Simulation summary

an antiparallel-stacked CdBr₂ bilayer (interlayer sliding, AbC AcB → AbC BaC) (sites lettered from the bottom, anions in capitals) was studied in LDA (remark: not checked against measurements), where its Frenkel-Kontorova shear soliton energy equals 0.398 eV/nm, its energy per unit length of a tensile strain soliton (FK model) equals 0.680 eV/nm and its domain wall (DW) width (tensile type, Frenkel-Kontorova estimate) equals 5.03 nm.

Within r²SCAN on HSE06 geometries, Si on Hf's site next to Si on Hf's site in monoclinic HfO2 [P21/c] (charge +1, spin 1/2, about C1 symmetry, nucleus: Si with 4 O at 1.65 to 1.71 Å, part of the defect, 3.2 Å from the atom with the most spin) (remark: the isotropic part lacks core polarization) is found to have a Si-29 contact hyperfine constant of 0.17 MHz and a ²⁹Si dipolar hyperfine coupling T (A∥ = a_iso + 2T) of -0.27 MHz.

Within RPBE, a single Pt adatom on Au(111) with both in-plane lattice constants reduced by 3% (remark: the same calculation in r2SCAN+rVV10 missed its lab check on metal adatoms) is found to have an adsorption energy relative to the free atom (negative = bound) of -3.188 eV.

a bilayer of GaSe-type In2SeTe (Se-In-In-Te from the bottom) in AbbA CbbC stacking (sites lettered from the bottom, anions in capitals) was studied in LDA (remark: not checked against measurements), where its absolute VBM position (referenced to the vacuum above) equals -5.208 eV and its CBM energy referenced to the top-surface vacuum level equals -4.473 eV.

Within B3LYP-D4/C-PCM, the first transition state in the aqueous cleavage of the Si-O bond of SiH2(SiH3)-OH (a cluster model of silicon) by OH⁻ (3 further explicit waters, etchant at 1 mol/L, associative path; at this point: Si-O forms) is found to have a Si–O distance to the leaving group of 1.662 Å, an imaginary frequency magnitude of 45 cm⁻¹, a Si···O distance for the bond being formed of 2.669 Å and an angle between the forming bond and the leaving-group bond of 83 degrees.

gaseous NiS (name: nickel monosulfide) was studied in G0W0@ωB97X-D3(BJ)//ωB97X-D3(BJ) (remark: not checked against measurements), where its binding energy of the occupied level numbered 13 from the HOMO, degenerate sets counted once equals 20.7 eV.

A Ga atom (bonded to 4 O at 1.79 to 1.93 Å) in amorphous In-Ga oxide (In:Ga = 1:5) (defect-free, quenched sample 5) was studied in r²SCAN with semicore states (remark: such values missed their lab check; a learned potential made the glass), where its ⁷¹Ga C_Q equals -29.7 MHz.

Within r2SCAN, C diffusion along the Σ17 (410)[001] symmetric tilt grain boundary in fcc Cu (remark: this method missed its lab check) is found to have a C_i migration barrier, [001] direction of 0.70 eV and a C_i migration barrier, [1-40] direction of 1.48 eV.